compound & symmetry & system & functional & result \\
\hline
monoclinic PtSn2HfS8 & C2/m, No. 12 & biaxially strained by -3% in the (100) plane & DFT-PBEsol & minimum optical phonon frequency ω_min at the Γ point (imaginary modes negative) -70.32 1/cm \\
rhombohedral KPO3 & R3m, No. 160 & - & SevenNet-0 (machine-learned potential) & minimum optical phonon frequency ω_min at the Γ point (imaginary modes negative) -58.23 1/cm \\
trigonal Ta3NaLi2O9 & P-3m1, No. 164 & - & r2SCAN+D3(BJ)-ATM & minimum optical phonon frequency ω_min at the Γ point (imaginary modes negative) -125.2 1/cm; average high-frequency dielectric constant 4.586; mean long-wavelength refractive index 2.141; n_e − n_o -0.010 \\
tetragonal Al4Ru5W & P4/mmm, No. 123 & - & hybrid DFT (HSE06) & minimum optical phonon frequency ω_min at the Γ point (imaginary modes negative) 71.10 1/cm \\
HgCl & I4/mmm & - & r2SCAN+D3(BJ) & minimum optical phonon frequency ω_min at the Γ point (imaginary modes negative) 39.93 1/cm \\
orthorhombic TaSr2NO3 & Cmcm, No. 63 & -3.6% (010) biaxial strain, out-of-plane dimension fixed & DFT-PBEsol & minimum optical phonon frequency ω_min at the Γ point (imaginary modes negative) -75.03 1/cm \\
tetragonal CuTiZr2 & P4/mmm, No. 123 & biaxially strained by +1% in the (100) plane & DFT (r2SCAN) & minimum optical phonon frequency ω_min at the Γ point (imaginary modes negative) 110.9 1/cm \\
tetragonal Ga3AuBa & I4mm, No. 107 & - & PET-OMat-S (machine-learned potential) & minimum optical phonon frequency ω_min at the Γ point (imaginary modes negative) 60.74 1/cm \\